Formula	Symmetry	Method	Remark	Result
Pd2Pt3Al2	C2/m	r²SCAN	-	elastic constant C$_{46}$ 5.0 GPa
FeSn$_{2}$O$_{2}$Cl$_{2}$	No. 12	r2SCAN+U+rVV10	-	elastic constant C$_{46}$ -2.5 GPa
Ca3Rh8In	R3m	r²SCAN	-	elastic constant C$_{11}$ 225 GPa; elastic constant C$_{12}$ 112 GPa; elastic constant C$_{13}$ 104 GPa; elastic constant C$_{33}$ 238 GPa; elastic constant C$_{44}$ 45.2 GPa; elastic constant C$_{14}$ -11.1 GPa
SrCa2F6	I4/mmm	r²SCAN	-	elastic constant C$_{11}$ 133 GPa; elastic constant C$_{12}$ 67.1 GPa; elastic constant C$_{13}$ 49.0 GPa; elastic constant C$_{33}$ 159 GPa; elastic constant C$_{44}$ 32.9 GPa; elastic constant C$_{66}$ 52.8 GPa
C$_{7}$H$_{3}$N$_{2}$O$_{6}$Rb	No. 15	r2SCAN+rVV10	elastically unstable	elastic constant C$_{46}$ -2.6 GPa
SrGe$_{4}$O$_{9}$	No. 150	r²SCAN	-	elastic constant C$_{11}$ 147 GPa; elastic constant C$_{12}$ 71.6 GPa; elastic constant C$_{13}$ 64.7 GPa; elastic constant C$_{33}$ 208 GPa; elastic constant C$_{44}$ 43.2 GPa; elastic constant C$_{14}$ 5.8 GPa
Ag$_{5}$O$_{2}$(PO$_{4}$)$_{2}$	No. 2	r²SCAN	-	elastic constant C$_{24}$ 20.0 GPa; elastic constant C$_{25}$ -9.8 GPa; elastic constant C$_{26}$ 43.1 GPa; elastic constant C$_{34}$ 15.0 GPa; elastic constant C$_{35}$ -39.0 GPa; elastic constant C$_{36}$ 16.6 GPa
LaMgAu4Zn2	R-3m	r²SCAN	-	elastic constant C$_{11}$ 150 GPa; elastic constant C$_{12}$ 76.3 GPa; elastic constant C$_{13}$ 68.0 GPa; elastic constant C$_{33}$ 113 GPa; elastic constant C$_{44}$ 27.7 GPa; elastic constant C$_{14}$ -14.9 GPa